SCAN predicts that HfCrCN (R3m) (remark: doubtful: it includes the strain energy of another functional's geometry) has an energy of formation of -1.03 eV per atom.
vdW-DF-C09 predicts that CdO₂Sn (P4mm, No. 99) has a theoretical smallest direct gap of 1.210 eV.
MACE-MPA-0 (machine-learned potential) predicts that TiSiO₄ (titanium orthosilicate) (P4̄2₁m, No. 113) has an elastic constant C44 of 158.9 GPa.
r²SCAN+rVV10 gives A15 GeV₃ (Pm3̄n, No. 223) (-4.5% biaxial strain in the (001) plane) a density of states within about 0.2 eV of the Fermi level of 0.937 states/eV per atom.
PBE+D3(BJ) predicts that BiSbSe₃ (R3m, No. 160) (+1% biaxial strain in the (0001) plane) (remark: without LO-TO splitting) has a top optical phonon of 189 cm⁻¹.
r²SCAN predicts that CdHg₂Te₄Zn (Pmm2, No. 25) (+1.2% uniaxial strain along [001]) has a longest distance from Hg to its first shell of neighbours of 2.843 Å and a mean transverse strain of -0.487 %.
GGA-PBE gives cubic titanium disulfide (+2.25% biaxial strain in the (001) plane, other dimensions held) a lowest optical phonon at the zone centre (negative if imaginary) of -110.4 cm⁻¹.
PBE+D3(BJ) predicts that Nb₃S₈W (P6̄m2, No. 187) (+2% biaxial strain in the (0001) plane) (remark: doubtful) has a density of states within about 0.4 eV of the Fermi level of 0.525 states/eV per atom.
LDA predicts that TiZrN2 (P-6m2) has a density of states within about 0.2 eV of the Fermi level of 0.261 states/eV per atom.
PET-MAD-S 1.6 (machine-learned potential) predicts that Li₂NbO₆Ta (R3, No. 146) (+1.5% shear strain between [11-20] and [0001]) has an energy relative to the unstrained cell of 0.459 meV/atom and a shear stress of 0.996 GPa.
GGA-PBEsol predicts that ordered Sn₀.₂₅Si₀.₇₅ (P3m1, No. 156) (at 6 GPa) has a density of states within about 0.4 eV of the Fermi level of 0.184 states/eV per atom.
GGA-PBEsol gives CV₂ (P3̄m1, No. 164) a lowest optical phonon at the zone centre (negative if imaginary) of 224.5 cm⁻¹.